According to PBEsol, rhombohedral ordered Na0.2Li0.8 in R-3m, #166 has an electron-phonon-coupling-weighted log-average phonon energy of 15.3 meV and an electron–phonon coupling constant times mean square phonon energy of 153 meV².
At the PBEsol level, LiHg3 in Pm-3m shows an electron-phonon-coupling-weighted log-average phonon energy of 5.0 meV, a London penetration depth λL in the clean limit of 34 nm, a ξ0 (clean limit) of 330 nm, a relative width of the superconducting gap distribution on the Fermi surface of 36 % and an electron–phonon coupling constant times mean square phonon energy of 70 meV².
According to PBEsol, orthorhombic Ga2Mg in Cmcm, #63 has an electron-phonon-coupling-weighted log-average phonon energy of 8.7 meV, a London penetration depth λL in the clean limit of 31 nm, a ξ0 (clean limit) of 153 nm, a relative width of the superconducting gap distribution on the Fermi surface of 26 % and an electron–phonon coupling constant times mean square phonon energy of 138 meV².
At the PBEsol level, hexagonal CaHg2 in P6/mmm, #191 shows an electron-phonon-coupling-weighted log-average phonon energy of 5.4 meV, a London penetration depth λL in the clean limit of 47 nm, a ξ0 (clean limit) of 1887 nm and an electron–phonon coupling constant times mean square phonon energy of 41 meV².
At the PBEsol level, tetragonal Ni6SbTe2 in I4mm, #107 shows an electron-phonon-coupling-weighted log-average phonon energy of 14.3 meV and an electron–phonon coupling constant times mean square phonon energy of 78 meV².
At the PBEsol level, trigonal HIrRh2 in P-3m1, #164 shows an electron-phonon-coupling-weighted log-average phonon energy of 21.4 meV, a London penetration depth λL in the clean limit of 29 nm, a ξ0 (clean limit) of 868 nm and an electron–phonon coupling constant times mean square phonon energy of 373 meV².
According to PBEsol, hexagonal BeSiTh in P6_3/mmc, #194 has an electron-phonon-coupling-weighted log-average phonon energy of 23.4 meV and an electron–phonon coupling constant times mean square phonon energy of 114 meV².
According to PBEsol, AgAu5 in P4/mmm has an electron-phonon-coupling-weighted log-average phonon energy of 9.5 meV and an electron–phonon coupling constant times mean square phonon energy of 20 meV².
According to PBEsol, orthorhombic BMoTi in Cmcm, #63 has an electron-phonon-coupling-weighted log-average phonon energy of 30.5 meV and an electron–phonon coupling constant times mean square phonon energy of 429 meV².
According to PBEsol, trigonal BeBrSc in P-3m1, #164 has an electron-phonon-coupling-weighted log-average phonon energy of 25.4 meV, a London penetration depth λL in the clean limit of 86 nm, a ξ0 (clean limit) of 216 nm, a relative width of the superconducting gap distribution on the Fermi surface of 54 % and an electron–phonon coupling constant times mean square phonon energy of 658 meV².
At the PBEsol level, tetragonal H2NaPd in P4/mmm, #123 shows an electron-phonon-coupling-weighted log-average phonon energy of 53.7 meV and an electron–phonon coupling constant times mean square phonon energy of 2617 meV².
At the PBEsol level, trigonal K7RbSnZn in P3m1, #156 shows an electron-phonon-coupling-weighted log-average phonon energy of 6.0 meV and an electron–phonon coupling constant times mean square phonon energy of 10 meV².